DFT results

Calculations on TaP in No. 187 with DFT-PBE yield a DOS within ~0.4 eV of E$_F$ of 0.187 states/eV per atom, a G$_{VRH}$ of 127.0 GPa, a Hill-averaged Young's modulus of 315.1 GPa, an elastic tensor component C$_{11}$ of 292.9 GPa, an elastic tensor component C$_{12}$ of 118.4 GPa and an elastic tensor component C$_{13}$ of 155.3 GPa.